gaseous InH2(NEt2), name: (diethylamido)dihydridoindium by PBE0-D3(BJ)//ωB97X-D3(BJ) (remark: not checked against measurements) → vertical ionization energy 7.59 eV, adiabatic ionisation energy 6.99 eV, adiabatic electron affinity 0.49 eV, vertical photodetachment energy of the anion 1.18 eV
gaseous diethylselenium (SeEt2), C atom (bonded to 3 H and C; one of 2 alike), isolated, in vacuum by r2SCAN on r2SCAN+rVV10 geometries → ground-state Bader charge of C 0.06 e, Bader charge of C with the core hole (hole charge included) -1.13 e
Mn segregant at the Ta-terminated Mo(110)/WC-type TaN(0001) coincidence interface, Γ = 1/1.05 atoms/nm², 15:14 interface supercell, twisted by 0.4°, TaN lattice strained 1.4% and -0.7% by DFT (PBEsol) (remark: the same calculation in r2SCAN missed its lab check; an idealized interface, with no sites tried inside the TaN) → Δ(2γ_int) per solute atom in the Rice-Wang model, solute on the TaN fracture surface (negative = embrittling) 0.43 eV
gaseous BOF2, name: difluorooxoboron by ωB97M-V//ωB97X-D3(BJ) → cation relaxation energy (E_relaxed − E_neutral geometry) -0.76 eV, change in anion energy upon geometry optimization from the neutral structure -0.57 eV
amorphous InGaZnO4 with a low mass density of 4.75 g cm⁻³, Ga atom (bonded to 4 O at 1.81 to 1.95 Å) (the lower in coupling of 2 such), melt-quench model no. 4, without defects by r2SCAN with semicore states (remark: such values missed their lab check; a learned potential made the glass) → C_Q (e²qQ/h) of ⁷¹Ga 24.1 MHz
Si-Ge bond-breaking step in wet etching of SiGe (modeled by the Si(GeH3)(OH)2-GeH3 cluster) by liquid water, pure water, 3 explicit water molecules added, direct adduct-free alternative to the lowest pathway identified by r2SCAN-D4/SMD//B3LYP-D4 (remark: this method missed its lab check; ωB97M-V's barriers for Ge and SiGe are far above those from measured etch rates) → overall free-energy barrier ΔG‡ (25 °C, largest climb from the reactants or any earlier minimum) 70.3 kJ mol⁻¹
bare β-Si3N4 (0001) surface, N atom (in C9H24HfN3; bonded to 2 C and Hf, and to Si of the surface; N-C 1.50 to 1.51 Å, N-Hf 2.21 Å, N-surface Si 1.96 Å) of the adsorbed product of the step Hf(NEtMe)4 → Hf(NEtMe)3* + NEtMe*, adsorption density 0.67 nm⁻² by r2SCAN+rVV10 (remark: the surface is metastable, as it has a lower form; the product may have lower forms) → perpendicular height above the outermost heavy atom of the adsorbate-free substrate 1.6 Å
dissociation of Al(N(CH3)2)3Cl* into Al(N(CH3)2)2Cl* and N(CH3)2* on Al/Ni-terminated NiAl(110) by optB88-vdW//rev-vdW-DF2 (remark: this method puts whole depositions too far uphill) → energy change of the surface reaction, each species adsorbed on its own -0.47 eV
single Mg atom on free-standing monolayer 1H-TaS2 with one S of the top layer substituted by O, at the first-order saddle point of the penetration path by rev-vdW-DF2 → atom height above the monolayer mid-plane 2.02 Å, QB(Mg) 1.67 e, Hirshfeld magnetic moment of Mg 0.00 μB, total spin magnetic moment 0 μB, shortest Mg–O distance d_min 1.88 Å, shortest Mg–S distance d_min 2.37 Å
the gas-phase reaction SnH3(tBu) → SnH3 + tBu by CCSD(T)//PBE0-D3(BJ) → ΔH_diss(298 K) of the bond 254.3 kJ mol⁻¹
wurtzite AlN with Sc on 16.7% of the cation sites, (0001) film at +3% biaxial strain, one quasi-random Al40Sc8N48 cell by DFT-LDA (remark: not checked against measurements) → longitudinal wave velocity along the c axis at constant electric displacement 8.99 km/s
ScAl7N8 in Cm, point defect Mg_i, ordered alloy by hybrid DFT (HSE06) (remark: a lower state may be missing; the carriers may be the host's own; the host's gap may be too narrow; this method missed its lab check) → (2+/1+) level relative to the valence band maximum 4.64 eV, (2+/1+) level's depth below the conduction band minimum 0.74 eV
4H-SiC, F_C-F_i complex, 4H polytype, charge 0, on the C site with 4 Si at 1.89 Å, atom: C with 4 Si at 1.86 to 1.90 Å, 3.3 Å from the defect by DFT (r2SCAN) → ground-state Bader charge of C -2.74 e, change in C Bader charge relative to the perfect crystal -0.01 e
H_i point defect near the interface of a-Al2O3 on a-InGa3Zn2O8, host a-InGa3Zn2O8, depth from interface 2: 1.3 Å, bonded neighbors: 1 O at q = +1, 1 Ga and 1 In at q = -1 by DFT (r2SCAN) (remark: one site in one model; one charge is only metastable; the same calculation in HSE06 missed its lab check) → +1/0 trap level above the valence band edge of amorphous InGa3Zn2O8 4.47 eV
reaction NHCl(g) + e⁻ → NH(g) + Cl⁻(g) by PBE0-D3(BJ)//ωB97X-D3(BJ) (remark: not checked against measurements) → 0 K thermochemical limit for the reaction -0.77 eV
amorphous SiO2 with 4.1 OH per nm², C atom (in C6H14NSi; bonded to 2 H, N and C; one of 2 alike) of the adsorbed product of the step O-H* + SiMe3(NC4H8) → O-SiMe2(NC4H8)* + CH4, coverage 0.69 per nm² by HSE06 ΔSCF on r2SCAN+rVV10 geometries (remark: not checked against measurements; one small patch, and a learned potential made the glass; the surface is metastable, as it has a lower form; the product may have lower forms) → core-level C 1s binding-energy shift (relative to C bonded to 2 H, N and C in gaseous SiMe3(NC4H8)) 0.02 eV
Σ89 (994)[1-10] symmetric tilt grain boundary in bcc Ta by DFT (r2SCAN) (remark: may depend on the cell's size) → d_min(Ta-Ta) 2.61 Å
gaseous Al(OSiH3), name: (siloxo)aluminium by CCSD(T)//ωB97X-D3(BJ) (remark: not checked against measurements) → vertical ionization energy 9.12 eV, adiabatic ionisation energy 8.92 eV
aqueous [Y(C2H3O2)(H2O)6]²⁺, dodecahedral, singlet, ligand bound by 2 carboxyl O; ligand, in any protonation state: acetate by B3LYP-D4/C-PCM with no outer waters → harmonic wavenumber of the highest-frequency mode 3836 cm⁻¹
Ti2P in P-62m, DFT-r2SCAN optimised crystal structure by LAK → G/A (ballistic) across (0001) 0.322 ×10¹⁵ S/m², G/A (ballistic) across (10-10) 0.358 ×10¹⁵ S/m², G/A (ballistic) across (11-20) 0.356 ×10¹⁵ S/m², G/A (ballistic) across (10-11) 0.336 ×10¹⁵ S/m²
2H-MoS2 in P63/mmc, Zn on Mo's site, with the pure elements as reservoirs by r2SCAN+rVV10 with HSE06 band edges (remark: not checked against measurements) → ΔHf (EF = E_VBM + Eg/2) 4.93 eV, lowest-formation-energy charge state at midgap -1 e
the reactant complex of the gas-phase reaction Ru(cyclo[CHCHCHCHN])(EtCp) + Si(OH)4 → Ru(cyclo[CHCHCHCHN])(OSi(OH)3) + EtCpH, singlet; second reactant: a molecular model of a silanol, in a model with no Si-H; surface modeled: silica; EtCpH: 1-ethylcyclopentadiene by ωB97X-D3(BJ) → entropy difference ΔS vs. free reactants (298 K, 1 bar) -180.9 J/(mol K), total Hirshfeld charge of the reactant 1 fragment 0.17 e
gas-phase dissociative ionization e⁻ + SnHMe → SnMe + H⁺ + 2 e⁻ by ωB97M-V//ωB97X-D3(BJ) (remark: not checked against measurements) → 0 K thermochemical limit for the reaction 16.04 eV
Ge, point defect Si_Ge, experimental lattice constant, charge state 0, Td symmetry by DFT (PBEsol) → average Si–Ge bond length (4 bonds of the defect Si, 64-site supercell, single k-point) 2.410 Å
InAs, point defect Si_i, q = +2, defect density 1×10²⁰ cm⁻³, without phonon-carrier scattering by HSE06 (partly with r2SCAN force constants) + T-matrix and Boltzmann transport (remark: the same calculation in r2SCAN missed its lab check on dopants that give free carriers; the defect's scattering is probably a little low) → reduction in lattice thermal conductivity at 300 K 35 %, additional thermal resistivity at 300 K 20 m K/kW
Si in Fd-3m, ordered alloy with Ge on 1 of 8 Si sites, neutral Si7Ge cell of symmetry P-43m, in shear on (111) along [11-2], other stresses relaxed by HSE06 on r2SCAN geometries (remark: not checked against measurements; a rough estimate, from a coarse k-mesh; earlier instabilities weren't tested) → estimated ideal shear strength (ISS) at the peak strain from r2SCAN 9.29 GPa
pseudomorphic Zn/Pd(100), θ = 2 ML by r2SCAN+rVV10 (remark: the slab's magnetism may be an artefact) → workfunction 4.23 eV, shortest bond from the contact layer to a substrate Pd atom 2.57 Å, Bader charge per atom in the first layer 0.30 e, unsigned Hirshfeld spin moment per atom in the outermost layer 0.00 μB
clean TiN(100), reaction [C6H13S]* + Ru(EtCp)2 → EtCp* + [C6H13S]Ru(EtCp) (Ru(EtCp)2 = bis(ethylcyclopentadienyl)ruthenium) at a full inhibitor layer of hexanethiol (bound by HexSH → C6H13S* + ½ H2; 5.6 per nm²), 10 Pa gas pressure, 1.78 nm² cell by transition-state theory on optB88-vdW//r2SCAN+rVV10 (remark: not checked against measurements; a surface atom is drawn up, over an unknown barrier; from a constrained structure, not a true saddle; its electronic state is in doubt; the final products' energy is unknown; with estimated vibrations) → log10(r_net / s⁻¹) per site at 150 °C, competing reactions neglected -120.6, log10(r_net / s⁻¹) per site at 250 °C, competing reactions neglected -97.7, log10(r_net / s⁻¹) per site at 350 °C, competing reactions neglected -82.2
the reaction Si2H6* + I* → SiH3SiH2* + HI* on Si-terminated ZrSi2(021) (axes c < a < b) by harmonic transition-state theory on r2SCAN+rVV10//rev-vdW-DF2 (remark: the same calculation in rev-vdW-DF2 missed its lab check on barriers; the path may rise further; only an estimate, as no saddle converged) → log₁₀(k_−1/s⁻¹), reverse step, per site with θ = 1 for each reacting adsorbate, T = 300 °C 8.1
VCoB3 in Cmcm, r2SCAN structure, axes c < a < b by hybrid DFT (HSE06) → G/A (ballistic) across (111) 0.608 ×10¹⁵ S/m²
a free-standing (101) film of 12 cation layers cut from polar orthorhombic (Pca21) Hf0.5Zr0.5O2, polar axis c, Hf and Zr in alternate planes, bare by one-shot HSE06 on r2SCAN+rVV10 orbitals and geometries (remark: not checked against measurements; includes the effect of the field from its faces' net charge; it may have no barrier to the lower form; only metastable) → surface excess energy per unit area relative to the parent crystal, averaged over both sides 1.901 J m-2, ΔE_tot w.r.t. the bulk P21/c phase 430.0 meV per cation
clean molybdenum (110) versus OH-terminated amorphous TiO2 (4.1 OH/nm²), initial uptake of MoO2Cl2 after the inhibitor butanal (100 Pa; a full layer wherever it stays), precursor pressure at the surface 10 Pa by transition-state theory on optB88-vdW//r2SCAN+rVV10 (no better than guessing on published processes) (remark: r2SCAN+rVV10 missed its lab check on sticking probabilities; first steps on ideal surfaces, not a film's selectivity; one patch of a glass that a learned potential made; the limits are for a further step that takes 1 s or no time; this approach missed its lab check on selectivity; uptake on Mo(110) is rough; uptake on TiO2 is rough) → lower limit of log_10[R_uptake(Mo(110))/R_uptake(TiO2)] at 550 °C -10.9, log10(uptake rate on Mo(110) / uptake rate on TiO2) at 550 °C, upper limit -8.7